Calculated properties

- clean GaN(10-10), band of the symmetric Mo-N stretch of N bonded to three Ga and Mo (mixed with the Ga-N stretch of N bonded to three Ga and Mo; one mode per cell) at the reacting site after the step MoO2Cl2 → MoO2Cl* + Cl*, supercell cross-section 1.0 nm²: r2SCAN+rVV10 (remark: not checked against measurements; the product may have lower forms) infrared intensity (per cell, field normal to the surface) 27 km/mol
- α-cristobalite SiO2(101) surface with 4.9 single silanol groups per nm², band of the symmetric C-H stretch of CH3 bonded to N (4 modes per cell) at the reacting site after the step O-Mo(NMe2)3* → O-MoH(NMe2)2* + MeN=CH2 (earlier: Mo(NMe2)4 binds at O-H and loses NMe2 as HNMe2), supercell cross-section 1.6 nm²: DFT-PBEsol (remark: not checked against measurements; the product may have lower forms) infrared intensity (per cell, field normal to the surface) 74 km/mol
- Si2N2O [Cmc21, #36], point defect Sb_Si, total spin moment of 0 μB in the -1 charge state and 1 μB in the -2 charge state: DFT-r2SCAN (remark: one charge is never the lowest (negative U); the same atoms are lower as another defect; such barriers missed their lab check, and real ones can be far lower) classical capture barrier from the configuration-coordinate curves (electron capture at charge -1) 0.27 eV, Marcus capture barrier (electron capture at charge -1) 0.17 eV, Marcus capture barrier (hole capture at charge -2) 2.00 eV
- wurtzite AlN [P63mc], Ga on Al's site next to a vacancy of N, net spin 0 μB at charge -1 and 1 μB at charge -2, in a metastable form at charge -1: DD-r2SCAN transition level above valence band (-1/-2) 5.63 eV, transition level below conduction band (-1/-2) 1.02 eV
- bare Al(111), ordered monolayer of the alkyne C6H10 (R-C≡CH → RCC* + ½ H2, R = butyl), 4.84 molecules per nm², 1 per cell: rev-vdW-DF2 number of gauche bonds in the tails 0 per cell, mean number of bonds to the surface 2 per molecule, mean bond length from the molecule's C to the surface's Al 2.18 Å
- NH2 adsorbed on Ru(0001) with a precoverage of 6.9 CH3 nm⁻², cell cross-section 1.02 nm^2: rev-vdW-DF2 (remark: this method missed its lab check on clean surfaces) formation energy (against NH3(g) and H2(g)) -0.22 eV, change in adsorption energy from the clean surface (positive if weaker) 0.53 eV
- In-Ga-Zn oxide (amorphous, 3:2:1 metal atomic ratio), In atom (bonded to 6 O; 3.64 Å from the defect) at an O vacancy holding one H (charge +1; as H on metal; the missing O was bonded to 1 In, 1 Ga and 1 Zn; nearest metals Ga at 1.8 Å, In at 2.1 Å, Zn at 2.3 Å, Ga at 3.1 Å and In at 3.7 Å): LAK on r2SCAN geometries (remark: such values missed their lab check, which had only other elements; a learned potential made the glass) quadrupole coupling C_Q of ¹¹⁵In -89 MHz
- I transfer to the surface (NbI5* → NbI4* + I*) on the Si-terminated NbSi2(10-12) slab with a preadsorbed H layer of 9.8 atoms nm⁻², cell cross-section 1.53 nm^2: harmonic transition-state theory on r2SCAN+rVV10//rev-vdW-DF2 (remark: the same calculation in rev-vdW-DF2 missed its lab check on clean surfaces' barriers; the surface itself rearranges; the layer rearranges into a higher form than its reference, and a lower one may exist; any barrier to entering the layer is left out; may be too fast, as any rise to the separated fragments isn't counted) log10 of the reaction probability per collision from the gas (300 °C, if the layer doesn't block it) 0.0
- monoclinic HfO2 [P21/c], interstitial Rh, charge +2, spin 1/2, about Ci symmetry, nucleus: Hf with 7 O at 2.04 to 2.24 Å, 7.03 Å from the atom with the most spin, mean of 2 alike: DFT-HSE06 net spin on the atom (in its Voronoi cell) 0.000 electrons
- β-Si3N4 (0001) facet functionalized with NH2 at 6.0/nm² and NH at 6.0/nm², C atom (in a molecule with no bond to the surface; bonded to 3 H and C; one of 2 alike) of intact adsorbed Hf(MeCp)2Me(OMe), surface coverage 0.67 nm⁻²: PBEsol ΔSCF on r2SCAN+rVV10 geometries (remark: not checked against measurements) core-level C 1s binding-energy shift (relative to C bonded to 3 H and C in gaseous Hf(MeCp)2Me(OMe)) -1.37 eV
- reaction acac* → CH3C(CH)O* + CH3CO* on RuAl(110), acac: acetylacetonate: non-spin-polarized r2SCAN+rVV10//rev-vdW-DF2 in VASP (remark: the same calculation in rev-vdW-DF2 missed its lab check; these minima needn't be the lowest) forward barrier from the local minimum just before the transition state 0.439 eV, reverse barrier from the local minimum just after the transition state 1.160 eV
- O interstitial near the o-Hf0.5Zr0.5O2(100)/a-SiO2 interface, 1.6 Å into the orthorhombic Hf0.5Zr0.5O2 from interface 2, bonded to 2 Hf + 1 O + 1 Zr at charge +2, bonded to 1 Hf + 2 Zr at charge -2: TASK (remark: one site in one model; the same calculation in HSE06 missed its lab check) transition level above valence band of orthorhombic Hf0.5Zr0.5O2 (+1/0) 0.46 eV
- amorphous In-Ga-Zn oxide (In:Ga:Zn = 2:1:3), O atom (bonded to 2 In and 2 Zn; 2.52 Å from the defect) at an O vacancy holding one H (charge +1; as H on metal; the missing O was bonded to 4 In; nearest metals In at 2.1 Å, In at 2.2 Å, In at 2.4 Å, In at 2.7 Å and Zn at 3.0 Å): LAK on r2SCAN geometries (remark: such values missed their lab check; a learned potential made the glass) quadrupole coupling C_Q of ¹⁷O -1.60 MHz
- HfZrO4 [Pc, #7], (Ga_Hf–Y_Zr) defect complex, polar orthorhombic phase, Hf and Zr in alternate (001) planes, charge -1, spin 1/2, about C1 symmetry, nucleus: Ga with 6 O at 1.98 to 2.06 Å, part of the defect, 2.0 Å from the atom with the most spin: DFT-HSE06 (remark: this charge is never the stable one; the isotropic part lacks core polarization) principal ⁶⁹Ga hyperfine value (smallest in size) -79.4 MHz, principal ⁶⁹Ga hyperfine value (middle in size) -81.3 MHz, principal ⁶⁹Ga hyperfine value (largest in size) -82.6 MHz
- GaF3(01-12) with one added GaF3 unit, reaction Ga* + 3 F* + PMe3(g) → GaF3(PMe3)(g) at the added Ga atom (originally bonded to 6 F), 2.01 nm² cell: ωB97M-V//r2SCAN+rVV10 (remark: not checked against measurements) overall reaction energy per atom removed 1.11 eV
- zircon (ZrSiO4), vanadium at the Si position: G0W0@r2SCAN + r2SCAN relaxation energies (remark: less sure for a partly filled d or f shell; the host's gap may be too narrow; not converged with the cell's size; not checked against measurements) transition level above valence band (+1/0) 3.67 eV
- gaseous IrH2Cl, name: chlorodihydridoiridium: binary-encounter-Bethe (BEB) theory on G0W0 levels//ωB97X-D3(BJ) (remark: not checked against measurements) total electron-impact ionization cross section at 70 eV 11.6 Å², total electron-impact ionization cross section at 100 eV 11.1 Å², total electron-impact ionization cross section at 200 eV 8.69 Å², total electron-impact ionization cross section at 500 eV 5.06 Å², total electron-impact ionization cross section at 1000 eV 3.06 Å²
- gas-phase reaction IrF6 + CH3SH → Ir(CH3S)F5 + HF: ωB97M-V//ωB97X-D3(BJ) (remark: this method missed its lab check on transition metals' reaction enthalpies; spin-contaminated; a ground state's spin is unsure; strong spin-orbit coupling is left out) reaction enthalpy at 298 K -126.5 kJ/mol, Gibbs energy of reaction at 100 °C and 1 bar -127.2 kJ/mol, Gibbs energy of reaction at 200 °C and 1 bar -127.3 kJ/mol, Gibbs energy of reaction at 300 °C and 1 bar -127.6 kJ/mol, Gibbs energy of reaction at 400 °C and 1 bar -127.9 kJ/mol
- 4H-SiC (0001) bearing a single OH on each uppermost Si atom, ordered monolayer of the silanetriol C11H27NO3Si (O-H* + R-Si(OH)3 → O-Si(OH)2R* + H2O, R = 11-aminoundecyl), 2-molecule cell, 4.88 molecules/nm²: r2SCAN+rVV10 on rev-vdW-DF2 geometries (remark: not checked against measurements; on the hexagonally stacked one of this polytype's two terraces; the silanes aren't cross-linked) reaction energy per molecule (from the uncoated surface and the gas, negative if favourable) -0.88 eV
- (2×1)-reconstructed Si0.5Ge0.5(100) with each dimer atom capped by a single H, surface Si atom (bonded to 3 Ge, and to Al of the adsorbate; level with the adsorbate-free surface's top heavy atom) beside the adsorbed product of the step Si-H* + AlMe3 → Si-AlMe2* + CH4, surface coverage 0.82 nm⁻²: PBEsol ΔSCF on r2SCAN+rVV10 geometries (remark: its lab check passed, but had no case like this; one random arrangement of the alloy; the product may have lower forms) core-level Si 2p3/2 binding energy (from the vacuum level of the adsorbate-free surface, calibrated to one measured line) 103.84 eV, core-level Si 2p3/2 binding-energy shift (relative to the substrate's own line) -0.25 eV
- monoclinic ZrO2 [P21/c, #14], (Nb_Zr–O_i) defect complex, charge 0, spin 1/2, about C1 symmetry, nucleus: Nb with 7 O at 1.92 to 2.39 Å, part of the defect, 3.72 Å from the atom with the most spin: r2SCAN on HSE06 geometries (remark: transition-metal guests' couplings missed their lab check; this charge is never the stable one; in a test radical the isotropic part was over 25% off the all-electron value) isotropic ⁹³Nb hyperfine coupling a 0.09 MHz, axial ⁹³Nb hyperfine coupling b (A∥ = a + 2b) 0.35 MHz
- reaction NiCp(NO)(g) + 1/2 (CH3)3CNH2(g) → Ni(s) + 9/4 C2H4(g) + 3/2 HCN(g) + CO(g): RPBE//rev-vdW-DF2 (remark: this method missed its lab check, putting depositions too far uphill) electronic reaction energy 1.72 eV, reaction free energy with each gas at 1 bar (200 °C) -1.16 eV, reaction free energy with each gas at 1 bar (300 °C) -1.70 eV, reaction free energy with each gas at 1 bar (400 °C) -2.23 eV
- the first transition state in the aqueous cleavage of the Si-O bond of Si(OH)3-OSi(CH3)3 (a cluster model of a silylated oxide or low-k film) by acid hydrolysis with H3O⁺, 3 further explicit waters, etchant at 1 mol/L, associative path; at this point: Si-O forms and 2 H transfers: ωB97M-V/SMD//B3LYP-D4 Si-O Wiberg bond order (bond to the leaving group) 0.53, intrinsic atomic orbital charge on the central Si 1.89 e, intrinsic atomic orbital charge on the leaving O -0.88 e, Si-O Wiberg bond order (forming bond) 0.28
- interstitial oxygen in amorphous indium gallium oxide (In:Ga = 1:5), where at net charge 0 the defect is a peroxide dumbbell, its two O ends bound to Ga at 1.97/2.01 Å and 1.92/2.02 Å respectively: HSE06 (relaxed in HSE06) (remark: a learned potential made the glass; not checked against measurements, and a related check on crystals missed; one site in one model; includes a lasting rearrangement of the glass; a lower form of another sort isn't counted) transition level below conduction band (-1/-2) 2.24 eV, transition level above valence band (-1/-2) 0.84 eV
- β-Ga2O3, point defect Ag_Ga, charge -1, spin 1/2, on the Ga site with 6 O at a mean 2.00 Å, about C1 symmetry, nucleus: O with 2 Ga at 1.81 to 1.90 Å and 1 Ag at 2.15 Å, 2.15 Å from the atom with the most spin: DFT-HSE06 isotropic ¹⁷O hyperfine coupling a -46.3 MHz, axial ¹⁷O hyperfine coupling b (A∥ = a + 2b) -20.8 MHz, quadrupole coupling eQVzz/h of ¹⁷O 4.77 MHz, field-gradient asymmetry η 0.64, net spin on the atom (in its Voronoi cell) 0.120 electrons, net s spin on the atom (in its PAW sphere) 0.006 electrons
- amorphous indium zinc oxide with an atomic In:Zn ratio of 5:1, O atom (bonded to 4 In; 3.12 Å from the defect) at an O vacancy (charge 0; the missing O was bonded to 1 In and 2 Zn; nearest metals Zn at 1.6 Å, Zn at 1.6 Å, In at 1.8 Å, In at 3.1 Å and In at 3.6 Å): LAK on r2SCAN geometries (remark: such values missed their lab check; a learned potential made the glass; the sign means little, as η is near 1) quadrupole coupling C_Q of ¹⁷O 1.45 MHz
- reaction MoH2Cp2* → MoHCp2* + H* on Mo(110) precovered with 1.7 (Cp) per nm², cell cross-section 1.75 nm^2: RPBE//rev-vdW-DF2 (remark: an adsorbate's ring lies on the surface, and has nearly left its metal) activation barrier from the adsorbed reactant 0.29 eV
- H/Si(100)-(2×1) at 1 ML coverage (one H on each dimerized Si), band of the antisymmetric Mo-N stretch of N bonded to C and Mo (mixed with the C-N stretch of N bonded to C and Mo; rock of CH3 bonded to C; one mode per cell) at the reacting site after the step Si-H* + Mo(NtBu)2(NMe2)2 → Si-Mo(NtBu)2(NMe2)* + HNMe2, supercell cross-section 1.2 nm²: r2SCAN+rVV10 (remark: the product may have lower forms) mean length of the stretching bonds 1.755 Å, Cartesian force constant between the bond's two atoms (along the bond) 36.9 eV/Å², share of the named motion in the band 45 %
- Zn2SnO4 [P4122], B on Sn's site, in the growth that favours it most, with chemical potentials relative to the elements of -5 eV for B and -3.41 eV for Sn: r2SCAN with HSE06 band edges + a polaron self-interaction correction (remark: not checked against measurements) formation energy with Fermi level at valence band top (charge 0) 3.00 eV
- Ir(111) with one fcc-bound O atom per four top-layer Ir atoms (2×2 periodicity), O atom (in C3CoNO4; bonded to N) of reacted Co(CO)3(NO) (split into C2CoNO3 (on Ir) and CO (on Ir and O)), surface coverage 0.98 nm⁻²: r2SCAN ΔSCF on r2SCAN+rVV10 geometries (remark: its lab check passed, but had no case like this; other products may be lower) core-level O 1s binding energy (from the Fermi level, calibrated to one measured line) 531.01 eV
- Al(CH3CH(CH2)CH3)3Cl* → Al(CH3CH(CH2)CH3)2Cl* + CH3CH(CH2)CH3* on the Al-terminated NiAl(100) surface: harmonic transition-state theory on RPBE//rev-vdW-DF2 log10 of the forward rate constant in s⁻¹ (200 °C) 11.4, log10 of the forward rate constant in s⁻¹ (300 °C) 11.8, log10 of the forward rate constant in s⁻¹ (400 °C) 12.0, log10 of the backward rate constant in s⁻¹ (300 °C, per site at unit coverages) 1.8
- CuBe (111) [Pm-3m, #221], relaxed 1×1 slab with Cu and Be terminations, thickness 15.4 Å, interlayer spacing at the cut 0.77 Å, Cu-terminated side, Be at a depth of 2.20 Å from the outermost atom: DFT-r2SCAN outward displacement from the bulk site -0.08 Å, lateral displacement from the bulk site 0.00 Å, Bader charge 1.42 e, shortest Be-Cu distance 2.202 Å